Crystal	Symmetry	System	Method	Remark	Result
diamond cubic Si	Fd-3m	Al on Si's site next to In on Si's site, net spin 0 μB at charge 0 and 1 μB at charge -1	hybrid DFT (HSE06)	such barriers missed their lab check, and real ones can be far lower	Marcus capture barrier (electron capture at charge 0) 0.09 eV; Marcus capture barrier (hole capture at charge -1) 0.19 eV
sinoite (Si2N2O)	-	nickel atom occupying a silicon lattice site (NiSi), spin state with total moment 3 μB for defect charge -1 and 2 μB for defect charge -2	HISS	such barriers missed their lab check, and real ones can be far lower	Marcus capture barrier (electron capture at charge -1) 2.23 eV; classical capture barrier from the configuration-coordinate curves (hole capture at charge -2) 2.06 eV; Marcus capture barrier (hole capture at charge -2) 1.87 eV
α-Al2O3	-	iron at an interstitial site (Fe_{i}), M_tot = 0 μ_B at q = +2, M_tot = 1 μ_B at q = +1, metastable state at q = +1	DD-r2SCAN	the spin is unsure; a lower electronic state was found; a real capture probably passes through an excited state; such barriers missed their lab check, and real ones can be far lower	Marcus capture barrier (electron capture at charge +2) 0.83 eV
4H-SiC	P63mc	Mg on Si's site next to Mg on Si's site, on the hexagonal site of Si and the quasi-cubic site of Si, net spin 3 μB at charge -1 and 2 μB at charge -2, in a metastable form at charge -2	hybrid DFT (HSE06)	the spin is unsure; the pair isn't bound at some charges; the carrier changes its orbital on the way; such barriers missed their lab check, and real ones can be far lower	Marcus capture barrier (electron capture at charge -1) 1.98 eV; Marcus capture barrier (hole capture at charge -2) 0.39 eV
alpha-quartz GeO2	-	yttrium atom occupying a germanium lattice site (YGe), spin state with total moment 2 μB for defect charge +1 and 1 μB for defect charge 0	DD-r2SCAN	it has rearranged away from the named sites; the same atoms are lower as another defect; the spin is unsure; a real capture probably passes through an excited state; one vibration describes it poorly; such barriers missed their lab check, and real ones can be far lower	Marcus capture barrier (electron capture at charge +1) 1.76 eV; Marcus capture barrier (hole capture at charge 0) 0.07 eV
InGaZnO4	P2/m	Sn on Ga's site next to a vacancy of Ga, with its cations ordered, net spin 1 μB at charge +1 and 2 μB at charge 0, in a metastable form at charge +1	DD-r2SCAN	may be a broken-symmetry spin state; one charge is never the lowest (negative U); the spin is unsure; the carrier's state changes on the way, so the curve is extrapolated; such barriers missed their lab check, and real ones can be far lower	Marcus capture barrier (electron capture at charge +1) 0.56 eV
2H-MoS2	-	nitrogen atom occupying a sulfur lattice site (NS), spin state with total moment 1 μB for defect charge 0 and 0 μB for defect charge -1	hybrid DFT (HSE06)	such barriers missed their lab check, and real ones can be far lower	Marcus capture barrier (hole capture at charge -1) 0.38 eV
monoclinic ZrO2	P2_1/c	gold atom occupying a zirconium lattice site (AuZr), spin state with total moment 0 μB for defect charge +1 and 1 μB for defect charge 0	DD-r2SCAN	one charge is never the lowest (negative U); the carrier changes its orbital on the way; one vibration describes it poorly; the host also self-traps holes; from an extrapolated curve; such barriers missed their lab check, and real ones can be far lower	Marcus capture barrier (hole capture at charge 0) 0.14 eV